DFT-r2SCAN run on crystalline InAs (F-43m) containing 6.25 Cd_In impurities per hundred In sites (1.1×10²¹ cm⁻³), r2SCAN+rVV10-optimized lattice of the undoped material, ordered uncharged dopants (remark: not checked against measurements) finished: mean Δa/a_0 (free cell) = -0.061 %, linear lattice dilation per unit dopant density = -0.55 Å^3, calculated energy gap change attributable purely to doping-induced lattice strain = 0.010 eV
DFT-HSE06 run on monoclinic HfO2 (space group P2_1/c), point defect Te_O, 4-fold Hf-coordinated O site, mean distance 2.20 Å, total magnetic moment 0 μB for q = +4 and 1 μB for q = +3 (remark: it has rearranged away from the named sites; one charge is never the lowest (negative U); an unsure charge correction; such values missed their lab check) finished: full width at half maximum of the emission band at 0 K for electron capture at charge +4 = 0.52 eV
ωB97M-V//r2SCAN+rVV10 run on amorphous Ta2O5 with 4.7 OH per nm², reaction [C5H13O2Si]* + Ru(tmm)(CO)3 → [C5H13O2Si]Ru(tmm)(CO)2* + CO (Ru(tmm)(CO)3 = tricarbonyl(trimethylenemethane)ruthenium) at a full inhibitor layer of trimethoxy(propyl)silane (bound by Si(nPr)(OMe)3 + H* → SiC5H13O2* + CH4O; 1.6 per nm²), 1.27 nm² cell (remark: not checked against measurements; an unconfirmed saddle; one patch of a glass that a learned potential made; the slab has a lower form) finished: ΔE_TS (vs. separated reactants) = 1.01 eV, E_a from the adsorbed state = 1.73 eV
transition-state theory on r2SCAN+rVV10 (no better than guessing on published processes) run on unpassivated Ge(100) with a p(2×2) asymmetric-dimer structure compared to a-SiO2 with 4.1 OH sites per square nanometer, initial uptake of AsH3 with no inhibitor, P_prec = 10 Pa (remark: this method missed its lab check on sticking probabilities; first steps on ideal surfaces, not a film's selectivity; one patch of a glass that a learned potential made; the limits are for a further step that takes 1 s or no time; the slab has a lower form; this approach missed its lab check on selectivity; uptake on bare Ge may be too low) finished: log10(uptake rate on bare Ge / uptake rate on SiO2) at 400 °C (lower bound) = 12.2, log10(uptake rate on bare Ge / uptake rate on SiO2) at 500 °C (lower bound) = 9.0, log10(uptake rate on bare Ge / uptake rate on SiO2) at 600 °C (lower bound) = 6.5, upper bound on log10 of the ratio of the uptake rate on bare Ge to that on SiO2 at 400 °C = 20.2, upper bound on log10 of the ratio of the uptake rate on bare Ge to that on SiO2 at 500 °C = 17.7, upper bound on log10 of the ratio of the uptake rate on bare Ge to that on SiO2 at 600 °C = 15.7